{"compound": "amorphous indium gallium zinc oxide with an atomic ratio of In:Ga:Zn = 1:3:2", "system": "H atom (neighbours Ga at 1.56 Å (which has 3 O), Zn at 1.93 Å (3 O); nearest O at 2.52 and 2.70 Å) at an O vacancy holding two H (charge +2; as one H on metal and a hydroxyl; the missing O was bonded to 1 In, 1 Ga and 2 Zn; nearest metals Ga at 1.7 Å, Zn at 2.1 Å, Zn at 2.3 Å, In at 2.8 Å and Ga at 3.5 Å)", "method": "LAK on r2SCAN geometries", "remark": "such values missed their lab check, which had only other elements; a learned potential made the glass", "²H QCC (C_Q) [MHz]": 0.089, "electric field gradient asymmetry parameter": 0.13}
{"compound": "wurtzite aluminium nitride", "system": "B replacing Al (BAl), neutral defects, 1 × 10²⁰ cm⁻³, directionally averaged", "method": "HSE06 (partly with r2SCAN force constants) + T-matrix and Boltzmann transport", "remark": "the same calculation in r2SCAN missed its lab check", "κ_L (300 K, boundary MFP 20 nm) [W/m-K]": 31.6, "κ_L (300 K, boundary MFP 100 nm) [W/m-K]": 76.9, "κ_L (300 K, boundary MFP 1000 nm) [W/m-K]": 160}
{"compound": "thermal ALD of CuAl2 on Al-terminated θ-CuAl2(001) from [Cu(Me-amd)]2, then Al(CH3)2Cl, then H2", "system": "doses: 10 Pa for 2 s then 100 Pa for 10 s then 100 Pa for 10 s, with 5 s purges, Me-amd: N,N'-dimethylacetamidinate", "method": "a mean-field microkinetic model on r2SCAN+rVV10//rev-vdW-DF2 (worse than guessing on published processes)", "remark": "this model missed its lab check; growth from the precursor alone may be false; the precursor already loosens a ligand as it lands; the model has no sink for the precursor's carbon, so any that stays limits growth; saturation is unsure, as dense layers rebuild the surface; self-limited growth, off the film's composition, with solid AlN favoured; the amount may depend on the film's assumed reach; not yet steady", "net Al gain per ALD cycle at a substrate temperature of 300 °C [atoms/nm²]": 2.9, "net Cu gain per ALD cycle at a substrate temperature of 300 °C [atoms/nm²]": 3.5}
{"compound": "reaction Ir(chd)* → Ir* + chd* on Ir(211)", "system": "chd: 1,3-cyclohexadiene", "method": "optB88-vdW//rev-vdW-DF2", "remark": "the same calculation in rev-vdW-DF2 missed its lab check; the barrier may be far too high, as the path may not begin at the reactant's lowest pose; DFT didn't follow the whole path", "E_TS − E_IS, with the adsorbed reactant as initial state [eV]": 0.80}
{"compound": "SnH₂Cl⁻(g) → SnH₂(g) + Cl⁻(g)", "method": "ωB97M-V//ωB97X-D3(BJ)", "remark": "not checked against measurements", "ΔE_diss(0 K) [eV]": 1.81}
{"compound": "gaseous TiOI", "system": "name: iodooxotitanium", "method": "binary-encounter-Bethe (BEB) theory on Hartree-Fock orbitals with an ωB97M-V threshold", "remark": "not checked against measurements; its ionization threshold is unsure; Hartree-Fock's electronic state may differ from DFT's", "maximum total electron-impact ionization cross section [Å²]": 10.3, "peak position of the electron-impact ionization cross section [eV]": 63}
{"compound": "the aqueous cleavage of the Si-N bond of Si(OH)3-NH2 (a cluster model of silicon nitride) by HF with H3O⁺", "system": "3 further explicit waters, etchant at 1 mol/L, its parts already together, associative path", "method": "ωB97M-V/SMD//B3LYP-D4", "remark": "this method missed its lab check", "ΔG_RC relative to isolated reactants (T = 25 °C) [kJ mol⁻¹]": -21.3, "Gibbs free energy of the first transition state (Si-F bond formation and H transfer) relative to the separated reactants at 25 °C [kJ mol⁻¹]": -11.2, "Gibbs free energy change for forming the intermediate adduct from the separated reactants at 25 °C [kJ mol⁻¹]": -58.4, "Gibbs free energy ΔG at 25 °C of the second transition state, in which the Si–N bond breaks and H is transferred, referenced to infinitely separated reactants [kJ mol⁻¹]": -33.8, "relative Gibbs energy of the post-reaction complex (25 °C, separated reactants as zero) [kJ mol⁻¹]": -106.9}
{"compound": "the reaction CH3CH2OH* → CH2CH2OH* + H* on Ru(0001) precovered with 1.9 (EtCp) per nm²", "system": "1.59 nm² cell", "method": "rev-vdW-DF2", "remark": "this method missed its lab check on clean surfaces' barriers; it binds differently on the clean surface; the clean surface's cell may differ in width", "change in transition-state energy from the clean surface, with both energies relative to the gas [eV]": 0.49}
{"compound": "ThCr2Si2-type ScCo₂Si₂", "method": "LAK", "remark": "not checked against measurements", "combined area of the spin-up and spin-down Fermi surfaces [Å⁻²]": 20.9, "⟨v_F⟩ [×10⁵ m/s]": 5.46, "g(E_F), electronic density of states per atom at the Fermi level [states/(eV atom)]": 0.348}
{"compound": "O vacancy in amorphous In–Zn–O with a cation ratio In:Zn of 1:3", "system": "realization no. 2 of the 153-atom cell", "method": "HSE06", "remark": "a learned potential made the glass; not checked against measurements", "percolation barrier for migration, referenced to the deepest site, charge +2 [eV]": 1.54}
{"compound": "an adlayer of C6H6 on Si/Ti-terminated C54-TiSi2(131) (axes a < b < c)", "system": "1.11 nm² cell", "method": "r2SCAN+rVV10//rev-vdW-DF2", "remark": "not checked against measurements; a forced packing, past saturation", "ΔE_ads per adsorbate (mean, 3.6 nm^-2, negative = exothermic) [eV]": -0.53}
{"compound": "Cu (copper)", "space_group": "Fm3̄m, No. 225", "system": "substitutional In atom (InCu)", "method": "r2SCAN + defect scattering theory", "dρ_0/dc (c → 0) [μΩ cm per at.%]": 0.842}